DFT results

We ran r2SCAN on BaSrTh2O6 (P21/m) and found that its density is 7.38 g/cc, its ΔE vs. competing phases is 52 meV/atom and its cohesion energy is 6.90 eV/atom.

When Rh1 Te4 Y3 (Amm2, #38) is calculated with r2SCAN+rVV10, the density is 5.91 g/cc, the ΔE vs. competing phases is 58 meV/atom and the cohesion energy is 5.07 eV/atom.

We ran r2SCAN on Ag3Rh4O8 (R-3m) and found that its density is 7.06 g/cc, its ΔE vs. competing phases is 53 meV/atom, its cohesion energy is 4.25 eV/atom and its electronic density of states at the Fermi level N(E_F) is 0.05 per eV per atom.

We ran r2SCAN on ThFeH8 (Amm2) and found that its density is 6.94 g/cc, its ΔE vs. competing phases is 159 meV/atom, its cohesion energy is 3.11 eV/atom and its electronic density of states at the Fermi level N(E_F) is 0.03 per eV per atom.

When Cu1 Li5 S3 (Cccm, #66) is calculated with r2SCAN, the density is 2.40 g/cc, the ΔE vs. competing phases is 18 meV/atom and the cohesion energy is 3.57 eV/atom.

When K2Mg2AsP (P4/nmm) is calculated with r2SCAN+rVV10, the density is 2.53 g/cc, the ΔE vs. competing phases is 2 meV/atom and the cohesion energy is 2.85 eV/atom.

When Ca1 O3 Pt1 (Cmcm, #63) is calculated with r2SCAN, the density is 8.24 g/cc, the ΔE vs. competing phases is -15 meV/atom and the cohesion energy is 5.03 eV/atom.

When Be3As2 (I-42d) is calculated with BEEF-vdW, the density is 3.93 g/cc.